First-principles data

compound	symmetry	system	functional	remark	result
disilicon dinitride oxide	Cmc2$_{1}$, orthorhombic	O$_{\mathrm{N}}$-F$_{\mathrm{O}}$ pair, ground-state structure at each charge state q	r2SCAN	not checked against measurements	relaxation volume in charge state 0 -2.6 Å^3; rate of change of formation energy with (001) in-plane biaxial tensile strain at charge 0 78 meV/%; dE_f/dε (uniaxial stress ∥ [100], tensile ε > 0, q = 0) 115 meV/%
cubic scandium oxide	-	Al$_{\mathrm{Sc}}$, ground-state structure at each charge state q	r2SCAN	not checked against measurements	relaxation volume of the defect with charge -1, electron chemical potential at the VBM -5.5 Å^3; V$_{rel}$ (q = -1, E$_{F}$ = CBM) -6.8 Å^3
L12 scandium trialuminide	-	Al$_{\mathrm{Sc}}$	r2SCAN	not checked against measurements	Ω$_{rel}$ -0.7 Å^3; biaxial strain coefficient of the formation energy, (001) plane, tensile strain positive 7 meV/%; formation energy change per unit tensile strain under [100] uniaxial stress 3 meV/%
monoclinic hafnium oxide	-	O$_{\mathrm{i}}$-Ti$_{\mathrm{Hf}}$ pair, ground-state structure at each charge state q	r2SCAN	not checked against measurements	relaxation volume of the defect with charge +1, electron chemical potential at the VBM 2.5 Å^3; V$_{rel}$ (q = +1, E$_{F}$ = CBM) 3.4 Å^3
nickel disilicide	Fm$\bar{3}$m, cubic	Fe$_{\mathrm{Ni}}$	PBEsol	not checked against measurements	Ω$_{rel}$ -4.7 Å^3; biaxial strain coefficient of the formation energy, (001) plane, tensile strain positive 27 meV/%; formation energy change per unit tensile strain under [100] uniaxial stress 8 meV/%
InGaZnO4	P2/m	vacancy of Zn next to a vacancy of Zn, with its cations ordered, in its lowest form at each charge	DD-r2SCAN	not checked against measurements	relaxation volume of the defect with charge -1, electron chemical potential at the VBM -0.8 Å^3; V$_{rel}$ (q = -1, E$_{F}$ = CBM) -4.5 Å^3
zincblende silicon carbide	-	H$_{\mathrm{i}}$-H$_{\mathrm{i}}$ pair, ground-state structure at each charge state q	DD-r2SCAN	the pair may not be bound; not checked against measurements	relaxation volume of the defect with charge +2, electron chemical potential at the VBM 4.6 Å^3; V$_{rel}$ (q = +2, E$_{F}$ = CBM) 4.0 Å^3; change in formation energy per unit tensile biaxial strain in the (001) plane for charge state +2 with the Fermi level at the valence band maximum -91 meV/%; strain sensitivity of the defect formation energy under [110] uniaxial tensile stress, signed minimum over orientations (q = +2, Fermi level at VBM) -89 meV/%; strain coefficient of the formation energy (tension positive) for uniaxial loading along [110] with free lateral relaxation, most positive over orientations, charge +2, Fermi level at E$_{V}$ -8 meV/%
m-zirconia	-	Li$_{\mathrm{Zr}}$, ground-state structure at each charge state q	r2SCAN	a doubtful state; not checked against measurements	relaxation volume in charge state 0 3.9 Å^3
gallium phosphide	F$\bar{4}$3m, cubic	Al substituting for Ga at the (110) antiphase boundary, translated along the interface relative to the ideal geometry, total charge 0	r2SCAN (VASP)	-	defect relaxation volume away from the fault, in the bulk-like region 0.3 Å^3
Au	Fm-3m	vacancy of Au, in the lowest form on its migration path	r2SCAN	the same calculation in PBEsol missed its lab check	Ω$_{rel}$ -7.7 Å^3
Cu	Fm-3m	Mg on Cu's site	r2SCAN	-	relaxation volume V$_{rel}$ calculated with a supercell of 216 lattice sites 5.6 Å^3; distance from the point-defect atom to the closest copper atom 2.58 Å; Bader charge of the Mg defect atom 1.59 e
beta-silicon nitride	-	Tc$_{\mathrm{Si}}$, ground-state structure at each charge state q	DD-r2SCAN	not checked against measurements	relaxation volume of the defect with charge +1, electron chemical potential at the VBM 6.6 Å^3; V$_{rel}$ (q = +1, E$_{F}$ = CBM) 8.9 Å^3
alpha-quartz SiO2	P3221	interstitial Au, in its lowest form at each charge	r2SCAN	not checked against measurements	relaxation volume of the defect with charge +2, electron chemical potential at the VBM 10.5 Å^3; V$_{rel}$ (q = +2, E$_{F}$ = CBM) 40.4 Å^3
aluminum	Fm$\bar{3}$m, cubic	Cr$_{\mathrm{Al}}$	PBEsol	this method missed its lab check	Ω$_{rel}$ -8.8 Å^3; biaxial strain coefficient of the formation energy, (111) plane, tensile strain positive 50 meV/%; formation energy change per unit tensile strain under [100] uniaxial stress 14 meV/%
rutile germanium dioxide	P4$_{2}$/mnm, tetragonal	Ga$_{\mathrm{i}}$, in the lowest-lying minimum on its diffusion path	r2SCAN	a rival form or path lies close; not checked against measurements	relaxation volume of the defect with charge +3, electron chemical potential at the VBM 21.1 Å^3; V$_{rel}$ (q = +3, E$_{F}$ = CBM) 45.8 Å^3
ordered Hf$_{0.5}$Zr$_{0.5}$O$_{2}$	Pc, monoclinic	Y$_{\mathrm{Hf}}$, ordered alloy, lowest-energy configuration for each charge state	DD-r2SCAN	not checked against measurements	relaxation volume of the defect with charge -1, electron chemical potential at the VBM 7.4 Å^3; V$_{rel}$ (q = -1, E$_{F}$ = CBM) 5.2 Å^3; change in formation energy per unit tensile biaxial strain in the (001) plane for charge state -1 with the Fermi level at the valence band maximum -134 meV/%; strain derivative of the defect formation energy under uniaxial tension along [100], charge state -1, Fermi level at the VBM -15 meV/%